Simulation summary

We ran DFT-r2SCAN on hexagonal RbScO2 in P63/mmc, no. 194 (at 300 K) and found that its lattice thermal conductivity is 9.0 W/(m K), its isotopically pure lattice thermal conductivity is 9.0 W/(m K), its lattice thermal conductivity in 100 nm grains is 6.4 W/(m K), its lattice thermal diffusivity is 3.8 mm²/s, its isochoric heat capacity is 2.38 MJ/(m³ K) and its heat capacity weighted anharmonic linewidth percent of frequency is 2.4.
We ran r2SCAN+rVV10 on rhombohedral TlDyS2 in R-3m, no. 166 (at 300 K) and found that its lattice thermal conductivity (a) is 2.4 W/(m K), its lattice thermal conductivity (b) is 2.4 W/(m K) and its lattice thermal conductivity (c) is 1.4 W/(m K).